Computed values

DFT-r2SCAN gives the N_{O}–Va_{Zn} pair in B4 zinc(II) oxide (charge -2, Cs symmetry, local vibrational mode: the highest of 3) (remark: its lab check passed, but had no case like this) a harmonic wavenumber of 661 cm-1 and a harmonic wavenumber (¹⁵N in place of ¹⁴N at the defect's N) of 642 cm-1.

HISS gives a near-interface V_Ga for Si₃N₄ on polar-face Al₀.₂₅Ga₀.₇₅N (0.7 Å into the Al0.25Ga0.75N from interface 1, the metal face, (0001), of Al0.25Ga0.75N against Si3N4, at a site bonded to 4 N, Fermi level at the VBM of Al0.25Ga0.75N, against α-Ga) (remark: one site in one model; includes a wider rearrangement of the stack; a hybrid's energy for a metal is a doubtful reference; not checked against measurements) a formation energy (charge +2) of 3.91 eV and a formation energy (charge +1) of 5.14 eV.

RPBE//rev-vdW-DF2 gives the surface reaction CHC(C)O_ads → CCO_ads + CH_ads at the Al/Ru-terminated (110) surface of RuAl (remark: not checked against measurements) a reaction energy (each species adsorbed separately) of -0.87 eV.

rev-vdW-DF2 predicts that RhCl(CO) on Si-terminated MnP-type RhSi(011) (cell axes b < a < c) pre-covered with 15.2 Si/nm² (supercell area of 1.58 nm²) (remark: an adsorbed state may be short-lived) has a shortest bond from adsorbate Rh to surface Si of 2.30 Å, a shortest bond from adsorbate Cl to surface Si of 2.20 Å, a Rh-C bond length within the adsorbate of 1.87 Å, a C-O bond length within the adsorbate of 1.16 Å and a Rh-Cl bond length within the adsorbate of 2.58 Å.

rev-vdW-DF2 predicts that an ordered monolayer of the amine C12H27N (R-NH2 → RNH2*, R = dodecyl) on bare Ag(111) substrate (surface density 5.56 molecules per nm², 2 in each cell) (remark: this kind of calculation missed its lab check; such changes were mostly too negative; not every molecule is bonded to the surface) has a change in work function on coating of -1.77 eV.

HSE06-D3(BJ)//r2SCAN+rVV10 with a CCSD(T) cluster correction gives the reaction O-H* + SiCl4 + NMe3 → O-SiCl3* + NMe3·HCl (first ligand exchange) on hydroxylated α-cristobalite SiO₂(101) (single silanols, 4.9 OH/nm²) (cell area 1.63 nm²) (remark: r2SCAN+rVV10 missed its lab check on barriers; a lower path may exist) an activation barrier (from the adsorbed state) of 0.81 eV, a transition-state energy (relative to the separated reactants) of -0.58 eV, a reverse barrier (from the adsorbed products) of 2.15 eV and an overall barrier (largest rise from any state to a later one, desorption included) of 1.51 eV.

DFT (LDA) gives rs-GaN with 8.33 cation% Cr (relaxed lattice parameters and positions (zero stress), one Ga₄₄Cr₄N₄₈ SQS, no configurational averaging) (remark: the same calculation in r2SCAN+rVV10 missed its lab check; an electronic state is unsure) an energy relative to the wurtzite phase of 685.6 meV per formula unit.

DFT-HSE06 gives substitutional N on an O site with added H near the amorphous SiO₂/amorphous InGaZnO₄ interface (1.1 angstroms inside the InGaZnO₄ (amorphous) from interface 2) (remark: one site in one model; includes a wider rearrangement of the stack; not checked against measurements) a binding energy (positive if bound) relative to a free H atom (charge +1 before and after) of 3.92 eV.